First-principles data

- Si-doped t-HfO2 (P42/nmc) with 3.12% cation substitution and 1.56% of O sites vacant, the vacancies left uncompensated, fully relaxed Hf31SiO63 supercell, one special quasi-random structure: r2SCAN+rVV10 effective coordination of Si atoms 4.0, average bond distance of Si to its bonded neighbors 1.671 Å, effective coordination of Hf atoms 6.4, average bond distance of Hf to its bonded neighbors 2.129 Å, effective coordination of O atoms 3.1, average bond distance of O to its bonded neighbors 2.099 Å
- monoclinic (P21/c) ZrO2 with Si on 6.25% of the cation sites, clamped to the polar phase's (001) plane at -3% biaxial strain, in its own lowest orientation, one quasi-random Zr30Si2O64 cell: r2SCAN+rVV10 effective coordination of Si atoms 4.9, average bond distance of Si to its bonded neighbors 1.768 Å, effective coordination of Zr atoms 6.3, average bond distance of Zr to its bonded neighbors 2.109 Å, effective coordination of O atoms 3.1, average bond distance of O to its bonded neighbors 2.071 Å
- Si-alloyed polar Pca2₁ HfO2 with Si on 6.25% of cation sites, epitaxially strained to the (111) plane of the polar phase at +2% biaxial strain, in its own lowest-energy orientation, single Hf30Si2O64 SQS: r2SCAN+rVV10 (remark: the best-oriented polar phase is strongly distorted) effective coordination of Si atoms 5.0, average bond distance of Si to its bonded neighbors 1.783 Å, effective coordination of Hf atoms 6.3, average bond distance of Hf to its bonded neighbors 2.116 Å, effective coordination of O atoms 3.0, average bond distance of O to its bonded neighbors 2.079 Å
- rutile TiO2 with 1 Si for Ti in 8 formula units, (101) film clamped to the lattice of IrO2, space group P-1: r2SCAN+rVV10 (remark: not checked against measurements) Si-site ECoN 5.9, maximum atomic displacement of Si relative to its ideal position 0.00 Å, maximum atomic displacement of O relative to its ideal position 0.16 Å
- rutile-type TiO2 with 2 Si substituted for Ti per 8 formula units, one SQS supercell relaxed to zero stress, Cm symmetry: r2SCAN+rVV10 (remark: not checked against measurements) Si-site ECoN 5.5, maximum atomic displacement of Si relative to its ideal position 0.29 Å, maximum atomic displacement of O relative to its ideal position 0.20 Å
- a (001) superlattice of rutile TiO2 and SiO2, 1 and 3 cation planes in turn, stress-free, space group Cmmm: r2SCAN+rVV10 (remark: not checked against measurements) Si-site ECoN 6, maximum atomic displacement of Si relative to its ideal position 0.03 Å, maximum atomic displacement of O relative to its ideal position 0.10 Å
- (Si, Sn) co-doped monoclinic HfO2 (P21/c) with 3.12% Si and 3.12% Sn on the cation sites, fully relaxed Hf30SiSnO64 supercell, one special quasi-random structure: r2SCAN+rVV10 effective coordination of Si atoms 4.9, average bond distance of Si to its bonded neighbors 1.791 Å, effective coordination of Hf atoms 6.6, average bond distance of Hf to its bonded neighbors 2.119 Å, effective coordination of Sn atoms 6.2, average bond distance of Sn to its bonded neighbors 2.091 Å
- layer-doped t-ZrO2 (P42/nmc, Si cation fraction 12.5%, adjacent cation planes parallel to the polar phase's bc plane filled in succession), no external stress, supercell composition Zr28Si4O64: r2SCAN+rVV10 (remark: the tetragonal cell is distorted, and is tetragonal only on average) effective coordination of Si atoms 4.0, average bond distance of Si to its bonded neighbors 1.656 Å, effective coordination of Zr atoms 6.6, average bond distance of Zr to its bonded neighbors 2.145 Å, effective coordination of O atoms 2.7, average bond distance of O to its bonded neighbors 2.019 Å